{"compound": "free-standing ZrO2 slab (parent phase: monoclinic P21/c, orientation: (001), cation layers: 2)", "system": "H2O adsorbed on both faces, 2 per 27 Å² on each", "method": "r2SCAN+rVV10", "remark": "not checked against measurements", "energy measured from the monoclinic (P21/c) bulk and a reservoir of free H2O at 0 K [meV per cation]": -52.6}
{"compound": "free-standing HfO2 slab (parent phase: monoclinic P21/c, orientation: (-111), cation layers: 2)", "system": "H2O adsorbed on both faces, 4 per 44 Å² on each", "method": "HSE06 on r2SCAN+rVV10 geometries", "remark": "not checked against measurements", "energy measured from the monoclinic (P21/c) bulk and a reservoir of free H2O at 0 K [meV per cation]": -209.5}